Calculations on BiGeTeSeI in R3m, No. 160 with r2SCAN+D4 yield a net magnetic moment μ of 0.0 μB/atom.

With r2SCAN+rVV10, we obtain for TaHS<sub>2</sub> in P6<sub>3</sub>/mmc, No. 194 a net magnetic moment μ of 0.0 μB/atom.

Calculations on magnesium titanium oxide (Mg<sub>6</sub>TiO<sub>8</sub>) in P4<sub>3</sub>32, No. 212 with HSE06 yield a net magnetic moment μ of 0.0 μB/atom.

With r2SCAN+rVV10, we obtain for Na<sub>2</sub>Y<sub>2</sub>Hg<sub>3</sub> intermetallic in P4/mmm, No. 123 a net magnetic moment μ of 0.0 μB/atom.

Calculations on Zr12As13 in P-3m1 with r2SCAN yield a net magnetic moment μ of 0.0 μB/atom.

Calculations on LaYRh<sub>2</sub> intermetallic in Amm2, No. 38 with r2SCAN yield a net magnetic moment μ of 0.0 μB/atom.

Calculations on HfAu<sub>8</sub> intermetallic in P-31m, No. 162 with revTPSS yield a net magnetic moment μ of 0.0 μB/atom.

With r2SCAN+rVV10, we obtain for SiC in Pbam a net magnetic moment μ of 0.0 μB/atom.